Q: What does SOGGA give for Cu2HgSnSe3S (space group Cm)?
A: The energy of mixing from Cu2HgSnSe4 and Cu2HgSnS4 in the I-42m structure is 1.505 meV/atom.

Task: estimate the DFT (r2SCAN) result for Cu2HgSnSe2S2 (space group Fmm2).
Answer: energy of mixing from Cu2HgSnSe4 and Cu2HgSnS4 in the I-42m structure 5.849 meV/atom

Q: What does DFT (LDA) give for Cu2HgSnSeS3 (space group Cm) (remark: doubtful: it includes the strain energy of another functional's geometry)?
A: The energy of mixing from Cu2HgSnSe4 and Cu2HgSnS4 in the I-42m structure is 2.197 meV/atom.